DFT results

GW (G0W0@PBEsol) run on alpha-LiAlO2 (R-3m) finished: computed lowest direct band-gap energy E_dir = 9.371 eV
DFT (r2SCAN) run on TiMo4Cr3N8 (P3m1), -1.5% biaxial strain in the (0001) plane finished: cell length a = 2.765 angstrom, cell parameter along the c axis = 21.95 angstrom, crystallographic density D_x = 7.997 g/cm³, mean distance to the closest neighbouring atom = 2.081 angstrom, shortest Ti–X distance (X in the first shell) = 2.123 angstrom, longest Ti–neighbour distance in the first coordination sphere = 2.130 angstrom